Task: estimate the HSE06 result for tetragonal NaYBe$_2$F$_8$ [I-4].
Answer: net spin moment 0.00 μB/atom

Task: estimate the diffusion Monte Carlo on cohesion (with LDA's fixed nodes, against r2SCAN) result for cubic antiperovskite Mg$_3$AsN.
Answer: cohesive energy correction ΔE$_{coh}$ from diffusion quantum Monte Carlo -0.14 eV/atom

Q: What does r2SCAN+rVV10 give for orthorhombic LiMgVO$_4$ [Cmcm]?
A: The formation energy is -2.77 eV/atom.

Task: estimate the r2SCAN result for Dion–Jacobson layered perovskite RbCa$_2$Ta$_3$O$_{10}$.
Answer: shear modulus 35.6 GPa and Young's modulus E 96 GPa

Task: estimate the PBE result for orthorhombic MoNiP [Pnma].
Answer: calculated E$_{gap}$ 0.00 eV
Experimentally, MoNiP (Fe2P type, P-62m) has a band gap of 0 eV (a metal, no gap).

Task: estimate the r2SCAN+U result for LiCrVO4F [P-1] (element: Li).
Answer: binding energy averaged over all Li atoms in the crystal 4.71 eV/atom, average voltage for full Li extraction 4.71 V, ΔV/V$_0$ on Li insertion (V$_0$ = volume of the Li-free host) 0.7 %, ΔE vs. competing phases (all Li extracted) 87 meV/atom and mean Li extraction potential from full to zero Li content 4.71 V

Q: What does HSE06 give for triclinic Li$_2$SrMgF$_6$ [P1]?
A: The calculated direct band gap is 9.04 eV, the density is 3.08 g cm⁻³ and the signed distance to the hull of all other phases (positive above) is 59 meV/atom.

Q: What does HSE06 give for SrZnSi2N4 [P6322]?
A: The calculated direct band gap is 3.46 eV.